First-principles data

With r2SCAN meta-GGA, we obtain for Mg₂HfIn (No. 123) (remark: metallic, and in good metals electrons carry most of the heat) an electronic part of the thermal conductivity at 300 K derived from the electrical resistivity via the W–F law of 52 W/m-K, a B/G ratio of 1.49, a longitudinal sound velocity vL of 4.53 km s⁻¹, a shear sound velocity of 2.70 km s⁻¹, an average sound speed v_avg of 2.98 km s⁻¹, a Debye temperature TD of 322 K and a κL,min of 0.72 W/m-K.